Simulation summary

r2SCAN+rVV10 run on slab model of the orthorhombic Pca21 HfO2 (101) surface (free-standing, 8 cation layers), polar axis c, at -1.5% biaxial strain, bare, faces named by its polarization as cut (remark: not checked against measurements) finished: energy of the equally strained crystal that it was cut from relative to the bulk monoclinic (P21/c) phase without strain = 65.0 meV per cation
transition-state theory on r2SCAN+rVV10 run on amorphous TiO2 with 4.1 OH/nm², reaction O-H* + MoO2(acac)2 → O-MoO2(acac)* + Hacac (MoO2(acac)2 = bis(acetylacetonato)dioxomolybdenum), 1.46 nm² cell, gas at 10 Pa (remark: not checked against measurements; a lower, reacted state exists; one patch of a glass that a learned potential made; with estimated vibrations) finished: Arrhenius activation energy of desorption of the gaseous product (250 °C) = 0.86 eV, log10 of the prefactor of desorption of the gaseous product in s⁻¹ (250 °C) = 17.9, log10 of the rate constant of desorption of the gaseous product in s⁻¹ (250 °C) = 9.6
PBE0-D3(BJ)//ωB97X-D3(BJ) run on gas-phase ion-pair formation e⁻ + BH2(NEt2) → BH2⁻ + NEt2⁺ (rearranged) + e⁻ (remark: not checked against measurements; a ground state's spin is unsure) finished: thermochemical threshold energy at 0 K = 10.21 eV
r2SCAN+rVV10//rev-vdW-DF2 run on H2O* → OH* + H* on Ru(0001) (remark: the same calculation in rev-vdW-DF2 missed its lab check) finished: activation barrier from the adsorbed reactant = 0.87 eV, energy of the transition state relative to the gas-phase reactant = 0.12 eV
scalar-relativistic r2SCAN run on an isolated pair of neutral C and As atoms, lowest electronic state found finished: highest occupied orbital energy (1.5 Å apart) = -7.43 eV
RPBE ΔSCF on r2SCAN+rVV10 geometries run on clean Mo(110), Cl atom (bonded to Ti, and to Mo of the surface; one of 2 alike) of intact adsorbed TiCl4, coverage 0.89 per nm² (remark: not checked against measurements; partly dissociated, with a bond stretched by over 18%; at best metastable, as a reacted form is lower) finished: core-level Cl 2p3/2 binding-energy shift (relative to Cl bonded to Ti in gaseous TiCl4, after adding the adsorbate-free surface's work function) = -2.54 eV
HSE06 run on N_O in amorphous Ga-Zn oxide (Ga:Zn = 2:1), at an O site originally bonded to Ga at 1.82 Å, Ga at 1.84 Å, Zn at 1.95 Å (remark: a learned potential made the glass; not checked against measurements, and a related check on crystals missed; a single hole may be bound too weakly; one site in one model) finished: transition level below conduction band (+1/0) = 1.50 eV, transition level below conduction band (0/-1) = 1.06 eV, transition level above valence band (+1/0) = 1.77 eV, transition level above valence band (0/-1) = 2.21 eV
harmonic transition-state theory on optB88-vdW//rev-vdW-DF2 run on RhCl(CO)2* dissociation to Rh(CO)2* + Cl* on CO/Rh(111) with 7.9 CO species/nm², 1.01 nm² cell (remark: the same calculation in rev-vdW-DF2 missed its lab check on clean surfaces' barriers; the barrier may be too high, as the path starts above the reactants' lowest state; the layer rearranges into a higher form than its reference, and a lower one may exist; any barrier to entering the layer is left out; may be too fast, as any rise to the separated fragments isn't counted) finished: log10 of the reaction probability per collision from the gas (300 °C, if the layer doesn't block it) = 0.0
r2SCAN run on the L12 Al3Sc(111) / about 10 Å of melt-quenched TiN / L12 Al3Sc(111) junction, the lowest in energy of 3 small samples, listed from the bottom up, close-packed rows parallel, the two leads twinned (remark: a learned potential made the glass; the film has reacted with the leads) finished: net Bader charge per area of the lower Al3Sc = 15.2 e/nm², net Bader charge per area of the TiN = -19.3 e/nm², net Bader charge per area of the upper Al3Sc = 4.1 e/nm²
HSE06-D3(BJ)//r2SCAN+rVV10 run on (101) surface of α-cristobalite SiO2 with 4.9 single Si-OH groups per nm², reaction aniline → NHPh* + H* (by N-H scission, opening one of the surface's Si-O bonds), 1.63 nm² cell (remark: r2SCAN+rVV10 missed its lab check on barriers) finished: activation barrier (from the adsorbed state) = 2.16 eV, transition-state energy (relative to the separated reactants) = 1.24 eV
r2SCAN on r2SCAN+rVV10 geometries run on fluorinated wurtzite ZnO(10-10), with 11.9 F per nm², surface Zn atom (bonded to 3 F and O; 1.4 Å below the surface's top heavy atom; one of 4 alike) (remark: the surface is metastable, as it has a lower form) finished: Bader charge of Zn (ground state) = 1.45 e, Bader charge of Zn (with the core hole, counting its charge) = 2.05 e
optB88-vdW//r2SCAN+rVV10 run on bare TiN(100), reaction Mo(NtBu)2(NMe2)2 → Mo(NtBu)2(NMe2)* + NMe2* (Mo(NtBu)2(NMe2)2 = bis(tert-butylimido)bis(dimethylamido)molybdenum) at a full inhibitor layer of pyridine (bound by pyridine → C5H4N* + ½ H2; 4.5 per nm²), less one molecule per cell,, 1.78 nm² cell (remark: not checked against measurements; a product has no bond to the surface, and might desorb) finished: reaction energy (from the separated reactants to the adsorbed products) = 0.23 eV
LAK on r2SCAN geometries run on amorphous Ga2O3, hydroxyl's H at an O vacancy holding two H (charge +2) (remark: such values missed their lab check, which had only other elements; a learned potential made the glass) finished: size of the quadrupole coupling C_Q of ²H (mean over 4 sites) = 0.205 MHz, size of the quadrupole coupling C_Q of ²H (lowest of 4 sites) = 0.153 MHz, size of the quadrupole coupling C_Q of ²H (highest of 4 sites) = 0.247 MHz, scatter (1σ) of the size of the quadrupole coupling C_Q of ²H (over 4 sites) = 0.041 MHz
ωB97X-D3(BJ) run on gaseous HfF(NMe2)⁻, doublet, anion of: (dimethylamido)fluorohafnium finished: zero-point energy = 2.229 eV
ωB97M-V//ωB97X-D3(BJ) run on gaseous VCp2⁺, triplet, cation of: bis(cyclopentadienyl)vanadium (remark: the singlet is spin-contaminated, so the true gap is probably about twice this) finished: electronic energy of the singlet relative to the triplet = 0.43 eV
PBE0-D3(BJ) run on gas-phase reaction SH → S + H finished: S-H distance to the leaving ligand in the reactant = 1.345 Å, total Wiberg-Mayer bond order to the leaving ligand = 0.98, relaxed force constant of the bond that breaks = 421 N/m, Bader charge on the leaving ligand in the reactant = -0.03 e, electronic dissociation energy to unrelaxed fragments = 363 kJ/mol
HSE06 run on Si, tin-vacancy complex, charge 0, spin 1, about D3d symmetry, nucleus: Sn with 6 Si at 2.86 Å, part of the defect, 2.86 Å from the atom with the most spin (remark: the ground state is unsure; the isotropic part lacks core polarization) finished: isotropic ¹¹⁹Sn hyperfine coupling a = 563 MHz, axial ¹¹⁹Sn hyperfine coupling b (A∥ = a + 2b) = -8.01 MHz
r2SCAN-D4//ωB97X-D3(BJ) run on dissociative electron capture by gaseous GaOI to give GaO + I⁻ (remark: not checked against measurements) finished: thermochemical threshold energy at 0 K = -0.43 eV
r2SCAN+rVV10//rev-vdW-DF2 run on loss of the cyclo-CCHCHCHCH ligand from Ir(cyclo-CCHCHCHCH)(CO)2* to the Ir(111) surface, leaving Ir(CO)2* (remark: the same calculation in rev-vdW-DF2 missed its lab check) finished: activation barrier from the adsorbed reactant = 0.91 eV
r2SCAN run on amorphous InGaZnO4 (a-InGaZnO4), In atom (bonded to 5 O; to 6 O without the defect; 2.19 Å from the defect) at an O vacancy (charge +2; the missing O was bonded to 3 In and 1 Zn; nearest metals Zn at 1.7 Å, In at 2.2 Å, In at 2.3 Å, Ga at 3.1 Å and Ga at 3.3 Å) (remark: not checked against measurements; a learned potential made the glass; includes a lasting rearrangement of the glass; without the cell's charged background, about 0.2 eV higher per unit of positive charge; with the core hole its sign may differ) finished: initial-state In 1s binding-energy shift (relative to its element's mean in the defect-free film) = 0.07 eV, initial-state In 1s binding-energy shift (relative to the same atom without the defect) = 0.22 eV
HSE06 run on cubic BP, cobalt interstitial defect (remark: a lower state may be missing; less sure for a partly filled d or f shell; a charge may not be stable; this method missed its lab check) finished: transition level above valence band (0/-1) = 1.86 eV, transition level below conduction band (0/-1) = 0.10 eV
HSE06 run on bixbyite In2O3 in Ia-3, no. 206, complex formed by nitrogen at the oxygen position and aluminum at the indium position, in its lowest form at each charge (remark: the supercell may bias an open shell's anisotropy; not checked against measurements) finished: slope of the formation energy with tensile biaxial strain in the (001) plane (charge +2, Fermi level at the valence band top, minimum over orientations) = -42 meV/%, slope of the formation energy with tensile biaxial strain in the (001) plane (charge +2, Fermi level at the valence band top, maximum over orientations) = 130 meV/%, slope of the formation energy with tensile strain under uniaxial stress along [110] (charge +2, Fermi level at the valence band top, minimum over orientations) = -60 meV/%, slope of the formation energy with tensile strain under uniaxial stress along [110] (charge +2, Fermi level at the valence band top, maximum over orientations) = 67 meV/%
r2SCAN+rVV10 run on La-substituted wurtzite Al0.83Sc0.17N (4.17% cation-site substitution), stress-free, one quasi-random Al38Sc8La2N48 cell finished: effective coordination number of Al = 4.0, mean bond length of Al = 1.906 Å, effective coordination number of La = 4.0, mean bond length of La = 2.300 Å, effective coordination number of Sc = 4.0, mean bond length of Sc = 2.071 Å
harmonic transition-state theory on RPBE//rev-vdW-DF2 run on CH2NH2* → CHNH2* + H* on W(110) finished: log10 of the forward rate constant in s⁻¹ (200 °C) = 8.1, log10 of the forward rate constant in s⁻¹ (300 °C) = 9.0, log10 of the forward rate constant in s⁻¹ (400 °C) = 9.6, log10 of the backward rate constant in s⁻¹ (300 °C, per site at unit coverages) = 4.6
optB88-vdW//rev-vdW-DF2 run on reaction 5 TaN(s) + NH3(g) → Ta5N6(s) + 3/2 H2(g) (remark: not checked against measurements) finished: electronic reaction energy = -0.15 eV, reaction free energy with each gas at 1 bar (200 °C) = -0.71 eV, reaction free energy with each gas at 1 bar (300 °C) = -0.76 eV, reaction free energy with each gas at 1 bar (400 °C) = -0.81 eV
r2SCAN + Boltzmann transport with electron-phonon scattering run on hexagonal LaAu2 in P6/mmm, no. 191 (remark: this method missed its lab check on Hall coefficients for a constant mean free path; the lattice has imaginary phonons at 295 K in one or more functionals; the phonons aren't converged) finished: ordinary weak-field Hall coefficient at 295 K (negative if electron-like) (field along a) = 0.163 ×10⁻¹⁰ m³/C, ordinary weak-field Hall coefficient at 295 K (negative if electron-like) (field along c) = 0.479 ×10⁻¹⁰ m³/C, ordinary weak-field Hall coefficient at 295 K (negative if electron-like) (averaged over directions) = 0.269 ×10⁻¹⁰ m³/C, phonon-limited Hall mobility at 295 K (from the means over directions) = 0.83 cm²/(V s)
transition-state theory on rev-vdW-DF2//r2SCAN+rVV10 (no better than guessing on published processes) run on adsorbate-free Ru(0001) against model SiOCH (methylated a-SiO2, 2.8 Si-bound CH3 and 1.4 OH per square nanometre), initial uptake of tricarbonyl(trimethylenemethane)ruthenium after the inhibitor aniline (100 Pa; a full layer wherever it stays), precursor at 10 Pa (remark: this method missed its lab check on sticking probabilities; first steps on ideal surfaces, not a film's selectivity; one patch of a glass that a learned potential made; the slab may have a lower form; this approach missed its lab check on selectivity; uptake on Ru(0001) may be too high; uptake on SiOCH is rough) finished: log10 of the uptake rate on Ru(0001) over that on SiOCH (150 °C) = 11.3
LDA on r2SCAN geometries run on orthorhombic NiSi in Pnma, no. 62, slip on (001) with slip vector [010], between atomic planes 0.93 Å apart, axes b < a < c (remark: not checked against measurements) finished: unstable stacking fault energy (also relaxed sideways) = 1493 mJ/m²
scalar-relativistic Hartree-Fock run on an isolated pair of neutral Al and Mo atoms, lowest electronic state found, relative to the separate atoms (remark: not checked against measurements) finished: interaction energy (1.1 Å apart) = 71.22 eV, interaction energy (1.2 Å apart) = 47.00 eV, interaction energy (1.3 Å apart) = 31.59 eV, interaction energy (1.4 Å apart) = 21.64 eV, interaction energy (1.5 Å apart) = 15.00 eV, interaction energy (1.6 Å apart) = 10.61 eV
binary-encounter-Bethe (BEB) theory on Hartree-Fock orbitals with an ωB97M-V threshold run on gaseous SnCl(NMe2), name: chloro(dimethylamido)tin (remark: not checked against measurements) finished: total electron-impact ionization cross section at 10 eV = 0.719 Å², total electron-impact ionization cross section at 12 eV = 1.61 Å², total electron-impact ionization cross section at 15 eV = 3.53 Å², total electron-impact ionization cross section at 20 eV = 7.04 Å², total electron-impact ionization cross section at 30 eV = 11.7 Å², total electron-impact ionization cross section at 50 eV = 15.2 Å²
r2SCAN+rVV10 run on clean Cu(111), full inhibitor layer of p-toluidine (bound by toluidine → C7H8N* + ½ H2), 1.48 nm² cell, 4.0 molecules per nm² (remark: this method missed its lab check on layers' densities and losses) finished: mean reaction energy per molecule = -0.53 eV, reaction energy of putting back the most weakly held molecule = -0.73 eV
r2SCAN+rVV10 + transition-state theory with a kT/h prefactor run on dangling bond on an N atom bonded to two Al and one Ga, near Si3N4/polar-Al0.25Ga0.75N interfaces, 0.8 Å into the Al0.25Ga0.75N from interface 2, the N face, (000-1), of Al0.25Ga0.75N against Si3N4, total charge 0, reaction: N-H + H′2 → N-H′ + HH′ (remark: one path at one site in one model; an end point may not be fully relaxed; more than one step, with one saddle converged; not checked against measurements) finished: log10 of the zero-point-corrected forward rate per second (at 125 °C) = 4.2, log10 of the zero-point-corrected forward rate per second (at 400 °C) = 8.0